[r2SCAN on HSE06 geometries] wurtzite GaN, Mn_Ga–H_i complex, charge +1, spin 2, about Cs symmetry, nucleus: H with 1 N at 1.01 Å and 1 Mn at 1.94 Å, part of the defect, 1.94 Å from the atom with the most spin: ¹H Fermi contact coupling = -5.45 MHz, T(¹H) (A∥ = A_iso + 2T) = 13.3 MHz, Voronoi spin population of the atom = 0.091 electrons
[DD-PBE0 on HSE06 geometries] cubic Y2O3 [Ia-3], Al on Y's site next to interstitial H, charge +2, spin 1/2, on the Y site with 6 O at a mean 2.28 Å, about C1 symmetry, nucleus: H with 1 O at 0.98 Å and 2 Y at 2.74 Å, part of the defect, 3.6 Å from the atom with the most spin: ¹H Fermi contact coupling = -0.33 MHz, T(¹H) (A∥ = A_iso + 2T) = 1.56 MHz, Voronoi spin population of the atom = 0.000 electrons
[DD-PBE0 on HSE06 geometries] cubic MgO [Fm-3m, #225], N_O–H_i complex, charge -1, spin 1/2, about Cs symmetry, nucleus: H with 4 Mg at 1.85 to 1.88 Å and 4 O at 1.91 to 1.98 Å, part of the defect and with the most spin (remark: this charge is never the stable one): ¹H Fermi contact coupling = 1245 MHz, T(¹H) (A∥ = A_iso + 2T) = 1.75 MHz, Voronoi spin population of the atom = 0.521 electrons
[r2SCAN on HSE06 geometries] c-BN, Va_B–H_i complex, charge 0, spin 1, about C3v symmetry, nucleus: H with 1 N at 1.02 Å, part of the defect, 2.02 Å from the atom with the most spin: ¹H Fermi contact coupling = 0.76 MHz, T(¹H) (A∥ = A_iso + 2T) = 0.31 MHz, Voronoi spin population of the atom = 0.028 electrons
[HSE06] alpha-Al2O3, Zn_Al–H_i complex, charge +2, spin 1, about C1 symmetry, nucleus: H with 1 O at 0.99 Å, part of the defect, 2.93 Å from the atom with the most spin: ¹H Fermi contact coupling = -0.30 MHz, T(¹H) (A∥ = A_iso + 2T) = 2.25 MHz, Voronoi spin population of the atom = 0.001 electrons
[HSE06] ferroelectric orthorhombic HfO2, La_Hf–H_i complex, charge -1, spin 1/2, about C1 symmetry, nucleus: H with 1 O at 1.61 Å, 2 Hf at 2.21 to 2.48 Å and 1 La at 2.34 Å, part of the defect and with the most spin (remark: this charge is never the stable one; the electron may be partly the host's own): ¹H Fermi contact coupling = 876 MHz, T(¹H) (A∥ = A_iso + 2T) = 5.37 MHz, Voronoi spin population of the atom = 0.504 electrons, net s-electron spin within the atom's projector augmented-wave sphere = 0.229 electrons, local p-channel spin population (PAW-sphere projection) = 0.004 electrons
[r2SCAN on HSE06 geometries] cubic C [Fd-3m, #227], Mg_C–H_i complex, charge 0, spin 1/2, about Cs symmetry, nucleus: H with 1 C at 1.04 Å and 1 Mg at 1.56 Å, part of the defect, 2.41 Å from the atom with the most spin: ¹H Fermi contact coupling = -0.87 MHz, T(¹H) (A∥ = A_iso + 2T) = -3.23 MHz, Voronoi spin population of the atom = 0.011 electrons
[DD-PBE0 on HSE06 geometries] zinc-blende GaAs [F-43m], B on Ga's site next to interstitial H, charge 0, spin 1/2, about C3v symmetry, nucleus: H with 1 B at 1.23 Å, part of the defect, 2.02 Å from the atom with the most spin: ¹H Fermi contact coupling = 47.9 MHz, T(¹H) (A∥ = A_iso + 2T) = 19.8 MHz, Voronoi spin population of the atom = 0.120 electrons